Simulation summary

Formula & Case & Theory & Remark & Result \\
\hline
B at the coincidence interface of Mo(110) with β-Si3N4(0001) & one solute atom per 1.05 nm², matched at 15:2 surface cells, rotated by 19.5°, Si3N4 strained by 3.6% and 1.5% & RPBE & the same calculation in r2SCAN missed its lab check; an idealized interface, with no sites tried inside the Si3N4; the fracture surfaces are metastable; includes a transfer of charge that parted faces wouldn't have & free-surface minus interface segregation energy per solute atom (Rice-Wang, negative = embrittling), with the solute on the Si$_3$N$_4$ fracture surface -1.66 eV \\
adlayer of SiH on the Si termination of C54-structured TiSi$_2$(111) & 1.36 nm² cell & RPBE//rev-vdW-DF2 & not checked against measurements; the surface itself rearranges & mean formation energy per adsorbate at 6.6 per nm², against SiH$_4$(g) and H$_2$(g) -0.05 eV; mean formation energy per adsorbate at 8.8 per nm², against SiH$_4$(g) and H$_2$(g) -0.05 eV; mean formation energy per adsorbate at 11.0 per nm², against SiH$_4$(g) and H$_2$(g) 0.05 eV; mean formation energy per adsorbate at 13.2 per nm², against SiH$_4$(g) and H$_2$(g) 0.19 eV \\
reaction AlH3(N(CH3)3)* → AlH2(N(CH3)3)* + H* on Al/Ni-terminated NiAl(110) precovered with 1.8 (Cp) per nm² & 1.64 nm² cell & RPBE//rev-vdW-DF2 & the clean surface's cell may differ in width & transition-state destabilisation relative to the clean surface, both energies referenced to the gas (positive = less stable) 0.32 eV \\
low-density non-crystalline InGaZnO$_4$ (mass density 4.75 g/cm³) & O atom (bonded to 2 In and 1 Ga at 1.85 to 2.17 Å), defect-free, quenched sample 8 & LAK on r²SCAN geometries & such values missed their lab check; a learned potential made the glass & C_Q(¹⁷O) 5.22 MHz \\